compound  space group  system  method  remark  C 1s XPS chemical shift vs. C on the Si site (q = 0) [eV]
alpha-quartz silica  P3221  K-C pair (K_i–C_Si), charge +1, atom: C with 4 O at 1.36 to 1.43 Å and 1 K at 2.95 Å, part of the defect  HSE06 ΔSCF on r2SCAN geometries  such values missed their lab check  0.97